DFT results

Crystal & Case & Method & Remark & Mean number of B neighbours of B & Mean number of N neighbours of B & Mean number of Ti neighbours of B & Mean number of B neighbours of N & Mean number of Ti neighbours of N & Mean number of B neighbours of Ti \\
\hline
amorphous Ti₃₈B₂₅N₃₇ (a-Ti₃₈B₂₅N₃₇) & spin polarization off, neighbour list from summed covalent radii with a 0.45 Å margin & DFT-r2SCAN & a learned potential made the glass & 1.42 & 1.22 & 4.91 & 0.81 & 4.15 & 3.27 \\